Relaxed structures from a DFT study of randomly placed Cu atoms on Si sites in NiSi2 (Fm-3m); 12.1 per 100 lattice sites, or 18% of the Si sites

They can include metastable forms, forms that only their symmetry keeps from distorting, and reference structures, such as a clean host or a free molecule. Many lattices were held, and may come from another functional. Learned potentials proposed many of the starting structures, and made any amorphous part.

A periodic cell (25 Cu, 69 Ni and 113 Si atoms), relaxed in PBEsol with the lattice free:
207
Lattice="5.3766 -8.084 8.0773 -10.7092 -8.0314 -2.6688 8.0301 -8.0252 -10.6874" pbc="T T T"
Si -1.33 -14.723 -12.052
Ni 5.336 -10.683 -10.862
Ni -2.726 -13.439 -10.789
Ni 0.085 -15.928 -10.742
Ni 2.626 -13.304 -10.614
Si 3.996 -14.757 -9.405
Si -1.311 -14.663 -9.362
Cu -1.355 -12.056 -9.384
Si 4.047 -11.932 -9.365
Si 6.588 -9.434 -9.377
Si 1.204 -17.391 -9.33
Cu -1.297 -17.304 -9.332
Si -3.961 -14.687 -9.331
Si 1.36 -14.702 -9.25
Si 1.261 -12.049 -9.292
Cu 4.001 -9.37 -9.323
Ni 2.66 -16.182 -8.092
Ni 5.31 -13.412 -8.098
Ni -0.006 -18.758 -7.964
Ni 7.938 -10.61 -7.955
Ni -2.623 -15.898 -7.942
Ni -5.303 -13.408 -7.945
Ni 0.008 -13.402 -7.941
Ni 2.596 -10.794 -7.925
Ni -2.679 -10.706 -7.917
Ni 5.45 -8 -7.931
Si 6.63 -12.039 -6.805
Si 4.028 -9.404 -6.77
Si -1.378 -17.401 -6.669
Cu 4.02 -14.807 -6.671
Si 6.655 -14.689 -6.727
Si 3.992 -12.166 -6.695
Si -1.346 -12.072 -6.703
Si 9.379 -11.943 -6.749
Si 1.32 -9.357 -6.715
Si -1.354 -9.319 -6.733
Si 4.073 -6.709 -6.654
Cu 1.331 -20.201 -6.628
Si 3.953 -20.089 -6.597
Si 1.331 -17.423 -6.605
Si -3.99 -14.771 -6.573
Cu 1.402 -14.786 -6.609
Si -1.234 -14.736 -6.562
Si -6.66 -12.089 -6.561
Si -3.968 -12.085 -6.62
Si 3.978 -17.326 -6.535
Si 1.344 -12.151 -6.537
Si 6.765 -9.32 -6.519
Ni 7.965 -13.271 -5.446
Ni 5.275 -10.773 -5.416
Ni -5.263 -10.676 -5.381
Ni -0.065 -10.637 -5.431
Ni 2.685 -8.056 -5.373
Ni 2.655 -18.758 -5.262
Ni 5.544 -16.085 -5.344
Ni -2.644 -13.397 -5.253
Ni -2.657 -7.99 -5.335
Ni 0.009 -16.124 -5.232
Ni 2.779 -13.379 -5.232
Si 4.067 -14.849 -4.077
Si 1.31 -6.725 -4.073
Si 1.341 -20.147 -4.026
Si 6.719 -20.124 -3.968
Si 6.699 -17.443 -3.977
Cu 12.07 -14.776 -3.964
Si 1.346 -14.669 -4.009
Si 6.803 -14.69 -4.032
Cu 9.314 -14.695 -4.003
Si 9.471 -12.197 -4.025
Si -1.244 -12.052 -3.99
Cu -6.73 -12.047 -4.026
Cu 1.319 -11.977 -3.976
Si 6.647 -11.987 -3.995
Si -6.705 -9.467 -4.029
Si -9.357 -9.393 -3.979
Si -3.98 -9.371 -4.029
Si -1.329 -9.354 -4.043
Si 1.354 -9.443 -4.036
Si 4.12 -9.355 -4.024
Cu 6.674 -9.369 -3.986
Si -1.315 -6.652 -4.033
Si 4.031 -6.732 -4.008
Si 1.345 -4.063 -4.022
Si 4.029 -20.044 -3.886
Cu -1.3 -17.565 -3.936
Cu 4.067 -17.383 -3.95
Si 9.319 -17.368 -3.887
Si -1.334 -14.816 -3.888
Si -4.004 -14.73 -3.9
Si -4.063 -12.06 -3.9
Si 3.978 -12.031 -3.887
Si -3.999 -6.701 -3.892
Si 1.357 -17.431 -3.837
Ni -2.736 -16.167 -2.766
Ni 5.375 -13.474 -2.781
Ni 8.122 -10.839 -2.756
Ni -2.605 -10.662 -2.728
Ni -5.392 -8.125 -2.731
Ni -0.004 -8.039 -2.71
Ni 2.611 -5.47 -2.734
Ni -2.575 -5.28 -2.737
Ni 0.026 -18.944 -2.586
Ni 5.495 -18.768 -2.609
Ni 7.915 -16.063 -2.606
Ni 2.693 -15.952 -2.618
Ni -5.389 -13.445 -2.619
Ni -0.023 -13.41 -2.615
Ni -8.027 -10.609 -2.595
Ni 2.737 -10.549 -2.639
Ni 5.303 -7.966 -2.565
Ni 10.635 -13.451 -2.47
Si 3.967 -17.488 -1.368
Si 12.06 -14.831 -1.369
Si 1.433 -12.078 -1.412
Si 6.724 -9.515 -1.41
Si -6.567 -6.662 -1.356
Si -4.012 -4.098 -1.358
Si 1.456 -20.11 -1.272
Si -1.324 -17.423 -1.324
Cu 1.329 -17.417 -1.282
Si 9.376 -14.894 -1.281
Cu -3.975 -14.777 -1.298
Cu -1.38 -14.834 -1.299
Si 1.214 -14.842 -1.29
Si 4.032 -14.653 -1.316
Si 6.681 -14.643 -1.296
Si -6.712 -12.054 -1.317
Si -1.381 -12.096 -1.255
Cu 4.016 -12.107 -1.296
Cu 6.701 -12.095 -1.255
Si 9.288 -12.084 -1.26
Cu -3.995 -11.993 -1.303
Si -6.678 -9.359 -1.286
Si -4.023 -9.395 -1.314
Si -1.305 -9.41 -1.35
Si 1.377 -9.326 -1.325
Si 1.348 -6.756 -1.34
Cu -3.987 -6.703 -1.315
Si -1.439 -6.735 -1.347
Si 3.984 -6.626 -1.281
Si -1.267 -4.025 -1.278
Si 6.766 -17.443 -1.238
Si -9.366 -9.394 -1.209
Si 4.063 -9.379 -1.243
Si 1.441 -4.06 -1.219
Ni 0.089 -10.678 -0.07
Ni 0.012 -5.509 -0.082
Ni 5.352 -16.07 0.021
Ni 0.04 -0.094 0.044
Ni 2.564 -13.499 0.072
Ni 8.114 -13.504 0.142
Ni -2.673 -13.413 0.111
Ni -5.431 -10.676 0.106
Ni 5.339 -10.633 0.113
Ni -2.6 -8.162 0.07
Ni 2.692 -8.002 0.073
Ni -0.042 -16.115 0.195
Si -3.958 -14.804 1.324
Si 1.207 -12.13 1.342
Si 4.004 -12.097 1.25
Si -3.93 -12.012 1.317
Si 6.734 -12.015 1.318
Si 1.372 -9.377 1.345
Si -1.318 -6.701 1.344
Cu -1.316 -4.007 1.258
Si -1.347 -17.472 1.429
Si 1.372 -17.423 1.353
Si 1.319 -14.788 1.446
Si 6.712 -14.778 1.378
Si -1.355 -14.699 1.39
Si 4.002 -14.748 1.35
Cu -1.265 -12.007 1.434
Si -1.304 -9.489 1.39
Si -3.999 -9.418 1.376
Si 4.063 -6.697 1.431
Si 1.367 -6.615 1.414
Cu 1.346 -4.061 1.391
Si -6.652 -12.096 1.477
Si 9.434 -12.134 1.461
Si 4.045 -9.374 1.475
Cu 6.801 -9.4 1.499
Ni -5.181 -13.422 2.621
Ni 2.607 -10.838 2.598
Ni -2.684 -16.137 2.74
Ni 5.365 -13.415 2.661
Ni 0.046 -8.058 2.7
Ni 0.029 -13.519 2.84
Ni 8.131 -10.853 2.817
Ni -2.742 -10.661 2.819
Ni 5.313 -8.004 2.781
Ni 2.754 -5.417 2.823
Si -1.362 -12.086 3.998
Si 1.369 -12.113 4.05
Si 4.066 -11.995 4.021
Si 1.399 -9.451 4.023
Si -1.258 -9.423 4.038
Si 6.652 -9.438 4.021
Si -4.066 -14.785 4.071
Si -1.368 -14.83 4.086
Cu 4.03 -9.531 4.07
Si 1.331 -6.695 4.123
Si 4.02 -6.783 4.197
Ni -2.666 -13.424 5.395
Ni 0.036 -10.79 5.377
Ni 2.589 -8.134 5.365
Ni 5.498 -10.851 5.468
Si 4.061 -9.377 6.629

A periodic cell (25 Cu, 69 Ni and 113 Si atoms), relaxed in PBEsol with the lattice free:
207
Lattice="8.0591 8.0953 -5.403 -10.6781 8.0433 -2.6782 -0.0082 8.0386 13.4097" pbc="T T T"
Si -1.269 14.82 -6.764
Si -3.963 14.824 -6.749
Ni 0.099 10.863 -5.484
Ni -2.578 13.516 -5.462
Cu -1.335 9.439 -4.163
Si 4.065 9.449 -4.069
Si 1.305 9.456 -4.111
Si 6.737 9.499 -4.099
Cu -6.683 12.068 -4.055
Si -1.357 12.051 -4.058
Si 1.383 12.123 -4.077
Si 4.125 12.101 -4.094
Si 1.414 14.773 -4.052
Si 4.008 6.781 -3.978
Cu -3.971 9.415 -3.999
Si -6.582 9.487 -4.002
Cu -3.946 12.075 -4.048
Si -4.011 14.752 -4.008
Si -1.281 14.756 -4.049
Ni 2.604 5.365 -2.894
Ni 5.462 8.162 -2.775
Ni 2.713 10.78 -2.764
Ni -2.524 16.091 -2.766
Ni 0.097 8.192 -2.727
Ni 0.065 13.446 -2.725
Ni -5.329 13.467 -2.675
Ni -5.397 8.018 -2.612
Ni -8.051 10.675 -2.597
Ni -2.517 10.744 -2.583
Si 1.472 4.101 -1.354
Cu 1.415 6.772 -1.371
Cu 4.022 6.752 -1.438
Si 1.419 9.384 -1.389
Si 4.052 9.381 -1.408
Si -4.034 9.512 -1.422
Si -6.599 12.071 -1.424
Si -1.294 12.109 -1.354
Si 1.402 12.125 -1.401
Si 4.027 12.102 -1.407
Si 1.389 14.853 -1.37
Cu -3.947 17.482 -1.398
Si -3.982 4.035 -1.324
Si -1.281 4.119 -1.26
Si -6.664 6.688 -1.314
Si -3.954 6.726 -1.349
Cu -1.27 6.747 -1.344
Si -9.341 9.35 -1.308
Si -1.266 9.338 -1.282
Si -6.685 9.383 -1.282
Si 6.729 9.405 -1.271
Cu -4.025 12.066 -1.289
Si -1.364 14.74 -1.334
Cu -3.914 14.784 -1.29
Si -1.3 17.439 -1.251
Ni -2.697 2.629 -0.085
Ni -2.79 8.134 -0.078
Ni 0.139 10.812 -0.091
Ni 5.331 10.833 -0.113
Ni 2.73 13.445 -0.052
Ni -2.629 18.953 -0.055
Ni 0.166 5.311 0.002
Ni -5.321 5.353 0
Ni -7.997 8.008 0.034
Ni 0.004 15.947 0.031
Ni -5.404 16.171 0.019
Ni 2.74 8.216 0.055
Ni -5.43 10.683 0.093
Ni -2.493 13.355 0.071
Si 1.39 6.751 1.237
Si 4.091 6.771 1.24
Si -3.884 17.422 1.22
Cu -1.308 4.014 1.337
Si -3.896 6.712 1.299
Cu -1.311 6.727 1.312
Si -3.952 9.421 1.34
Cu -1.288 9.425 1.322
Si 1.309 9.438 1.325
Si 4.126 9.469 1.311
Cu -9.296 12.094 1.274
Si 1.407 12.098 1.314
Si 4.036 12.093 1.298
Si 6.699 12.136 1.253
Si -4.052 12.158 1.281
Si -6.583 14.735 1.312
Si 1.373 14.719 1.343
Si 4.131 14.774 1.273
Si 1.282 17.446 1.328
Cu -1.298 17.473 1.315
Si -1.301 20.143 1.294
Si -9.318 9.4 1.397
Si -1.282 11.965 1.357
Si -6.801 12.053 1.351
Cu -4.018 14.703 1.353
Si 1.31 4.015 1.455
Si -6.696 9.374 1.473
Si -1.38 14.806 1.466
Ni 2.774 5.45 2.577
Ni -5.275 7.972 2.618
Ni 0.088 13.337 2.639
Ni 2.745 16.034 2.579
Ni -2.66 21.518 2.641
Ni 0.003 2.532 2.719
Ni -2.781 5.324 2.707
Ni 0.194 8.047 2.694
Ni -2.76 10.803 2.716
Ni 2.709 10.776 2.664
Ni 5.336 13.366 2.683
Ni -2.738 16.183 2.747
Ni -5.305 18.823 2.696
Ni 0.027 18.949 2.666
Ni -8.07 10.698 2.756
Ni -5.456 13.32 2.757
Si -1.268 4.062 3.914
Si -1.38 9.301 3.862
Si 6.7 14.797 3.897
Si -1.251 17.452 3.921
Si -3.959 6.702 4.03
Cu -1.339 6.756 3.985
Si -4.136 9.43 4.01
Si 1.392 9.405 3.989
Si 4.063 9.46 4.004
Si -4.061 12.061 4.048
Si -1.341 12.113 3.998
Si 4.036 12.081 4.009
Si 6.701 12.08 3.999
Si -9.348 12.175 3.975
Si -6.75 14.742 4.01
Si -3.967 14.696 3.96
Cu -1.335 14.698 4.016
Si 4.043 14.778 3.962
Si -6.633 17.425 3.995
Si -3.993 17.475 4.037
Cu 1.393 17.45 3.956
Si -4.005 20.178 4.016
Si -1.329 20.167 3.989
Si 1.354 6.636 4.066
Cu -6.663 9.319 4.111
Si -6.712 11.941 4.079
Si 1.335 12.078 4.103
Si 1.273 14.838 4.059
Ni -0.077 10.619 5.245
Ni 2.77 13.458 5.245
Ni 2.769 8.114 5.269
Ni -2.792 8.161 5.321
Ni -5.321 16.06 5.327
Ni 5.354 16.13 5.316
Ni -2.658 18.849 5.33
Ni 0.051 21.514 5.306
Ni -0.049 5.321 5.351
Ni -2.717 13.313 5.413
Ni -7.953 13.37 5.436
Ni -0.077 16.202 5.388
Ni 2.773 18.878 5.357
Ni -5.318 10.769 5.502
Cu 1.363 12.011 6.631
Si -9.359 14.746 6.633
Si -1.266 14.717 6.636
Si 6.663 14.8 6.649
Si 1.377 17.428 6.592
Si -1.303 20.166 6.645
Si 1.405 20.173 6.637
Cu -1.366 6.76 6.739
Cu 1.348 6.769 6.695
Si -1.342 9.308 6.666
Si -4.033 9.377 6.747
Si 1.333 9.372 6.667
Si -1.271 11.988 6.675
Si 3.928 12.105 6.708
Si -6.646 14.746 6.703
Si -3.997 14.72 6.656
Cu 1.331 14.751 6.707
Si 3.936 14.791 6.692
Si -6.649 17.375 6.69
Si -3.976 17.455 6.674
Si -1.333 17.5 6.728
Si 4.02 17.454 6.65
Si -3.996 20.168 6.742
Si -6.654 12.085 6.766
Si -3.978 12.061 6.768
Ni -2.702 16.059 7.853
Ni -5.349 18.741 7.882
Ni 5.34 13.474 8.024
Ni 2.753 10.646 8.07
Ni -2.669 10.703 8.086
Ni -0.088 13.335 8.052
Ni -5.308 13.448 8.087
Ni -7.985 16.076 8.057
Ni 2.73 16.196 8.057
Ni 0 8.183 8.169
Si 1.324 12.044 9.252
Si -9.343 14.742 9.343
Si 1.246 14.798 9.285
Si -4.106 9.356 9.369
Si -1.358 9.433 9.437
Si 1.37 9.427 9.428
Si -6.652 12.031 9.391
Si -3.993 12.087 9.387
Si -1.338 12.113 9.438
Si 4.022 12.101 9.397
Si -6.646 14.769 9.399
Cu -1.357 14.828 9.395
Si -3.909 14.867 9.405
Ni 0.032 10.763 10.761
Ni -2.728 13.352 10.752
Si -1.327 9.401 12.037
Si 1.377 9.413 12.066
Ni 0.003 8.031 13.357

A periodic cell (25 Cu, 69 Ni and 113 Si atoms), relaxed in PBEsol with the lattice free:
207
Lattice="-2.6909 -13.4039 -0.0083 -10.7329 2.6695 -8.0403 5.3562 -2.6841 -13.3916" pbc="T T T"
Ni -8.079 -13.396 -21.393
Si -6.698 -4.09 -20.176
Si -6.711 -11.993 -20.093
Cu -6.73 -9.422 -20.067
Si -6.665 -6.787 -20.045
Si -4.045 -1.319 -19.991
Ni -5.308 -13.35 -18.826
Ni -5.209 -8.035 -18.775
Ni -2.829 -5.224 -18.758
Ni -5.478 -2.735 -18.839
Ni -8.13 -10.831 -18.7
Si -6.688 -9.371 -17.561
Si -3.994 -12.055 -17.461
Cu -1.315 -6.632 -17.467
Si -6.757 -12.211 -17.416
Cu -6.695 -6.719 -17.398
Si -4.016 -6.646 -17.42
Si -6.767 -4.125 -17.44
Si -1.366 -4.134 -17.372
Si -4.079 -3.888 -17.402
Si -6.608 -1.373 -17.385
Cu -4.05 -1.342 -17.408
Si -1.435 -1.35 -17.396
Si -9.411 -12.092 -17.328
Si -4.03 -9.38 -17.35
Ni -5.426 -10.818 -16.211
Ni -2.668 -13.386 -16.139
Ni -8.044 -8.207 -16.138
Ni -2.716 -7.999 -16.09
Ni -7.989 -2.681 -16.085
Ni -5.313 -5.303 -16.04
Ni 0.062 -5.32 -15.969
Ni -2.646 -2.742 -15.995
Ni -5.444 0.022 -15.944
Si -1.393 -14.745 -14.77
Si -1.238 -12.098 -14.763
Si -6.72 -12.037 -14.768
Cu -4.045 -9.475 -14.751
Si -6.602 -9.41 -14.797
Si -1.432 -9.349 -14.756
Si -6.783 -6.731 -14.819
Si -1.393 -6.675 -14.794
Si -6.706 -4.03 -14.77
Si -1.343 -1.278 -14.789
Cu 1.285 -12.058 -14.729
Si -3.991 -11.988 -14.719
Si -9.412 -9.357 -14.743
Si 1.234 -9.437 -14.666
Cu -9.378 -6.817 -14.738
Si -4.059 -6.751 -14.738
Si 1.315 -6.739 -14.7
Si -4.023 -4.036 -14.702
Si -1.351 -4.042 -14.698
Si -6.716 -1.394 -14.711
Si -4.044 -1.37 -14.717
Si -9.413 -12.064 -14.593
Si 1.338 -4.016 -14.6
Ni -5.385 -13.368 -13.549
Ni -7.976 -10.645 -13.457
Ni 2.75 -5.458 -13.475
Ni -8.006 -5.307 -13.523
Ni -2.518 -10.774 -13.404
Ni 2.688 -10.617 -13.383
Ni -5.417 -8.017 -13.43
Ni -0.124 -7.973 -13.436
Ni -2.711 -5.372 -13.371
Ni -5.429 -2.761 -13.414
Ni -0.103 -2.601 -13.446
Ni -8.099 -0.145 -13.416
Ni -0.072 -13.527 -13.346
Si -4.053 -9.5 -12.203
Si -6.712 -12.112 -12.084
Si 1.38 -12.075 -12.136
Cu -9.407 -12.047 -12.096
Si -9.437 -9.443 -12.095
Cu -9.466 -6.652 -12.123
Si -4.153 -6.671 -12.069
Si -1.275 -4.026 -12.081
Cu 1.374 -4.007 -12.099
Si 3.913 -4.03 -12.065
Si -9.475 -1.444 -12.051
Cu -4.007 -1.342 -12.053
Si -1.442 -1.267 -12.063
Si 1.298 -14.767 -12.037
Si -1.402 -12.177 -12.031
Cu -3.975 -12.136 -12.045
Si -1.308 -9.405 -11.982
Cu 1.197 -9.369 -12.02
Si -6.719 -9.315 -12.035
Si -1.42 -6.734 -11.981
Si 1.305 -6.698 -12.037
Cu -6.742 -6.639 -12.016
Si -6.799 -4.074 -12.018
Cu -9.382 -4.013 -12.018
Si -4.015 -3.948 -12.038
Si 1.326 -1.49 -12.032
Si -6.596 -1.269 -12.033
Ni -5.394 -10.716 -10.78
Ni -8.157 -8.098 -10.756
Ni -2.874 -8.094 -10.841
Ni 2.732 -8.04 -10.836
Ni -0.074 -5.375 -10.758
Ni -0.005 -10.908 -10.704
Ni -10.807 -10.685 -10.664
Ni -2.576 -2.777 -10.676
Ni -7.954 -2.589 -10.658
Ni -2.629 -13.561 -10.648
Ni -10.875 -5.353 -10.629
Ni -5.315 -5.257 -10.64
Ni 2.743 -2.673 -10.598
Ni -5.327 0.075 -10.6
Si -4.034 -12.075 -9.491
Cu -1.358 -9.366 -9.471
Si -9.443 -6.707 -9.487
Si -6.731 -6.747 -9.503
Si 1.346 -4.141 -9.451
Si -9.373 -4.022 -9.502
Si -3.963 -1.335 -9.513
Si -1.356 -12.113 -9.364
Si 1.31 -12.137 -9.359
Si -9.413 -12.033 -9.421
Si -9.351 -9.399 -9.409
Cu -6.697 -9.368 -9.356
Si 1.345 -9.366 -9.424
Cu 1.326 -6.769 -9.379
Si -3.964 -6.677 -9.37
Cu -1.456 -6.736 -9.363
Si -1.306 -1.433 -9.361
Si -9.346 -1.324 -9.363
Si -6.674 -11.956 -9.291
Si -12.09 -9.38 -9.349
Si -4.096 -9.387 -9.333
Si -1.331 -4.146 -9.316
Si -6.689 -3.989 -9.282
Si -4.001 -3.975 -9.332
Si 1.356 -1.414 -9.303
Si -6.688 -1.26 -9.348
Si -9.382 1.366 -9.309
Ni -8.114 -5.417 -8.16
Ni -2.636 -0.065 -8.178
Ni -2.695 -10.817 -8.128
Ni -10.682 -8.096 -8.107
Ni -10.679 -2.706 -8.103
Ni -5.289 -2.537 -8.095
Ni -0.035 -13.444 -7.961
Ni -8.154 -10.717 -8.026
Ni -0.046 -8.111 -7.972
Ni -5.389 -7.883 -8.045
Ni 0 -2.763 -8.012
Ni -8.049 0.037 -7.99
Ni -2.77 -5.277 -7.911
Si -6.644 -9.41 -6.8
Si 1.325 -6.775 -6.769
Si -9.434 -6.71 -6.767
Si -1.374 -6.728 -6.784
Cu -6.681 -12.089 -6.691
Si -1.477 -12.11 -6.702
Cu -3.989 -9.364 -6.739
Si -1.417 -9.43 -6.745
Si -9.354 -9.337 -6.71
Si -3.991 -6.782 -6.666
Si -6.73 -6.568 -6.723
Si 1.351 -4.097 -6.744
Si -9.284 -4.01 -6.747
Cu -6.715 -3.998 -6.723
Si -4.156 -3.942 -6.666
Si -6.703 -1.398 -6.678
Si 1.347 -1.439 -6.684
Si -9.435 -1.31 -6.745
Si -1.355 -1.305 -6.71
Si -4.02 -1.18 -6.712
Si -6.635 1.309 -6.677
Cu -4.069 -12.092 -6.63
Si -1.407 -3.973 -6.583
Ni -0.01 -5.399 -5.506
Ni -0.131 -10.844 -5.379
Ni -8.038 -7.975 -5.403
Ni -5.249 -5.442 -5.352
Ni -2.783 -2.573 -5.392
Ni -2.606 -13.58 -5.346
Ni -5.428 -10.58 -5.281
Ni -2.6 -8.012 -5.285
Ni -5.445 -0.053 -5.254
Si -6.63 -12.085 -4.1
Si -6.731 -6.575 -4.056
Cu -4.021 -12.092 -4.024
Si -1.451 -12.116 -4.026
Si -3.983 -9.414 -3.978
Si -1.269 -9.378 -4.034
Si -6.736 -9.301 -4.049
Si -3.993 -6.738 -3.995
Si -1.277 -6.599 -4.013
Si -4.02 -4.004 -4.003
Cu -1.354 -3.998 -4.008
Si -1.341 -1.371 -3.986
Si 1.467 -1.401 -3.988
Si -4.042 -1.327 -3.962
Ni -5.449 -7.96 -2.752
Ni -2.563 -10.697 -2.669
Ni -2.768 -5.426 -2.613
Ni 0.093 -2.618 -2.61
Ni -2.725 -0.051 -2.596
Si -1.313 -4.044 -1.465
Si -4.025 -11.992 -1.41
Si -1.372 -6.663 -1.302
Si -1.315 -1.32 -1.327
Si -1.419 -9.364 -1.221
